First-principles data

triclinic ZnGa2SeS3(201) (P1), ZnGa2SeS3-terminated, with ZnGa2SeS3 beneath | r²SCAN | average surface energy of the two slab faces: 0.61 J m⁻² | energy of filled surface states above the top of the valence band: 0.64 eV | mean direction-averaged surface stress (tensile positive): 0.1 N/m